Simulation summary

| Compound | Symmetry | System | Method | Remark | Result | experimental value |
|---|---|---|---|---|---|---|
| Ge2AsP | Cm | - | PBE0@PBE | - | calculated band gap 1.2 eV | - |
| Ta2NbRu9 | Cmmm, no. 65 | platinum atom occupying a ruthenium lattice site (PtRu) (site 2 of 4), 11.1% Pt doping | WC | - | density of states within about 0.4 eV of the Fermi level 0.989 states/eV per atom | - |
| WS2 | P63/mmc | - | MS2 | - | calculated band gap 1.0 eV | band gap = 1.35 eV (layer-type) |
| Y3InGa3AlN8 | C222 | - | DFT-PBEsol | - | hole mass (harmonic mean over directions) 0.467 m_e | - |
| B4Al4P6SbAs | Imm2, no. 44 | - | DFT-PBE | doubtful: it includes the strain energy of another functional's geometry | energy of mixing from B2Al2P3As and B2Al2P3Sb in the Amm2 structure 3.171 meV/atom | - |
| germanium selenide (GeSe) | - | antimony atom occupying a germanium lattice site (SbGe) in a sheet, 1-in-16 replacement | DFT-PBEsol | - | lattice constant a 3.949 Å; lattice constant b 4.111 Å; height between the outermost atoms 2.737 Å; mean distance from the doped site to its 3 nearest neighbours 2.812 Å; change in area per atom 0.949 % | - |
| Zn3SSeTe | P3m1, no. 156 | neutral vacant zinc site (VZn) (next to 4 Te), 36-atom supercell, referenced to the pure elements | PET-OMat-S (machine-learned potential) | - | defect formation energy 1.4 eV | - |
| antifluorite Na2S | Fm-3m | (110) surface, 13.9 Å film | HSE06@PBE | - | ionization energy 5.3 eV | - |
| Cu5Zn2 | C2/m, no. 12 | (001) facet, 11.6 Å thin film | DFT (LDA) | - | work function 4.8 eV | - |
| Li2TaNbO6 | Amm2, no. 38 | - | MACE-MPA-0 (machine-learned potential) | - | volume 15 Å³/atom | - |
| LiAlSiGeO6 | C2, no. 5 | - | HSE06@PBE | - | calculated band gap 5.9 eV | - |
| BiScSb2Se2Te4 | - | two-dimensional (2D) nanosheet | DFT-HSE06 | doubtful | ionization energy 5.7 eV | - |